First-principles data

- NiCuCa$_2$Ge$_2$ [P$\bar{4}$m2]: r²SCAN+rVV10 density of states within about 0.2 eV of the Fermi level 0.546 states/eV per atom
- NbTa$_2$AsP$_2$ [Amm2]: DFT-PBEsol lowest optical phonon at the zone centre (negative if imaginary) 133.3 cm⁻¹
- PdAu$_2$Mg$_6$ [P$\bar{3}$m1]: DFT-PBEsol bulk modulus 67 GPa
- ScAlSn [Cmcm]: rSCAN formation energy -0.43 eV/atom
- Sn$_2$CdPbSe$_4$ [Pmmm], +3.38% shear deformation between [100] and [010]: LAK energy relative to the unstrained cell 1.744 meV/atom, shear stress 0.553 GPa
- Ag4SiGeSe5S [Cm]: DFT-r2SCAN density 5.444 g/cm³, mean distance to the nearest neighbour 2.385 Å, lattice constant a 7.342 Å, lattice constant b 12.11 Å, lattice constant c 7.358 Å, β of the conventional cell 116.6 °
- Rh5Pt [P4/mmm], on the lattice of Pd5Pt: DFT-PBEsol lowest optical phonon at the zone centre (negative if imaginary) 77.43 cm⁻¹
- InAlP2 [C2/m]: DFT (LDA) density of states within about 0.4 eV of the Fermi level 0.438 states/eV per atom